Computed values

Formula	System	Method	Remark	E_rem, lowest value among the sites found, any ligands sourced from the surface [eV]
Ge(100)-(2×1) slab with one H per dimer atom, after 0.8 HCl molecules per nm² are adsorbed	removal of one surface atom as GeH2(g), in-plane supercell area: 1.28 nm2	HSE06//r2SCAN+rVV10	not checked against measurements; a rebuilt layer, which a real surface needn't reach; an upper bound	3.70